According to DFT-r2SCAN, Ba3In2Sn2 (space group Immm) has a calculated energy gap of 0.00 eV.